{"compound": "4H-silicon carbide", "system": "carbon-magnesium pair (C_Si–Mg_Si), one Si(h) and one Si(k) site, total magnetic moment 2 μB in charge state 0 and 1 μB in charge state -1, metastable configuration for charge -1", "method": "HSE06 + one-dimensional multiphonon theory", "remark": "the spin is unsure; from an extrapolated curve; near or past the s-wave limit, so it only shows fast capture; such values missed their lab check badly, and real capture can be far faster", "σ_p (direct multiphonon, 300 K, q = -1) [cm²]": 1.8e-14, "σ_p (direct multiphonon, 150 K, q = -1) [cm²]": 3.2e-14, "σ_p (direct multiphonon, 450 K, q = -1) [cm²]": 1.5e-14, "nonradiative hole capture coefficient at 300 K, direct multiphonon emission, for a centre initially in charge state -1 [cm³/s]": 1.6e-07, "E_a of the hole-capture cross-section σ_p(T) around 300 K (initial charge state q = -1) [eV]": -0.02}
{"compound": "diamond cubic silicon", "system": "gold-selenium pair (Au_Si–Se_Si), spin state with total moment 2 μB for defect charge +1 and 1 μB for defect charge 0", "method": "DD-r2SCAN + one-dimensional multiphonon theory with HSE06 coupling", "remark": "the spin is unsure; from an extrapolated curve; other routes probably dominate; such values missed their lab check badly, and real capture can be far faster", "electron capture cross section by direct multiphonon emission at 300 K for the defect in charge state +1 [cm²]": 9.8e-22}
{"compound": "monoclinic HfO2", "space_group": "P21/c", "system": "Ca on Hf's site next to a vacancy of O, on the O site with 3 Hf neighbours at a mean 2.08 Å, net spin 1 μB at charge -1 and 0 μB at charge -2, in a metastable form at charge -2", "method": "HISS + one-dimensional multiphonon theory with HSE06 coupling", "remark": "such values missed their lab check badly, and real capture can be far faster", "electron capture cross section by direct multiphonon emission at 300 K for the defect in charge state -1 [cm²]": 9.6e-18}
{"compound": "rutile titanium dioxide", "system": "molybdenum on the titanium site, spin state with total moment 1 μB for defect charge +1 and 2 μB for defect charge 0", "method": "DD-r2SCAN + one-dimensional multiphonon theory with HSE06 coupling", "remark": "depends on the cell's size; from an extrapolated curve; other routes probably dominate; such values missed their lab check badly, and real capture can be far faster", "electron capture cross section by direct multiphonon emission at 300 K for the defect in charge state +1 [cm²]": 4.4e-17}
{"compound": "wurtzite gallium nitride", "space_group": "#186", "system": "zinc-vacancy pair (Zn_Ga–V_N), spin state with total moment 0 μB for defect charge +2 and 1 μB for defect charge +1", "method": "r2SCAN + one-dimensional multiphonon theory with HSE06 coupling", "remark": "one charge is never the lowest (negative U); such values missed their lab check badly, and real capture can be far faster", "σ_p (direct multiphonon, 300 K, q = +1) [cm²]": 4.5e-19}
{"compound": "HZO", "space_group": "#7", "system": "yttrium-vacancy pair (Y_Zr–V_O), at an O site coordinated by 1 Hf and 2 Zr (mean distance 2.11 Å), magnetic moment 0 μB in charge state +1 and 1 μB in charge state 0", "method": "r2SCAN + one-dimensional multiphonon theory with HSE06 coupling", "remark": "from an extrapolated curve; other routes probably dominate; such values missed their lab check badly, and real capture can be far faster", "electron capture cross section by direct multiphonon emission at 300 K for the defect in charge state +1 [cm²]": 2.3e-14}